{"formula": "ZrTi2VO8", "sg": "Cmm2", "xc": "PBE", "largest local spin magnetic moment μ_spin [μB]": 0.929}
{"formula": "tetragonal Ti2NbRu3", "sg": "P4/mmm", "xc": "PET-OMAD-S (machine-learned potential)", "remark": "without LO-TO splitting", "highest Γ-point phonon frequency [cm^-1]": 338}
{"formula": "trigonal Ag2CuSn", "sg": "P3m1", "xc": "PET-OMat-S (machine-learned potential)", "remark": "without LO-TO splitting", "highest Γ-point phonon frequency [cm^-1]": 180}
{"formula": "CrMoO6", "case": "ultrathin sheet", "xc": "LDA", "remark": "doubtful", "CBM depth below vacuum [eV]": 7.70}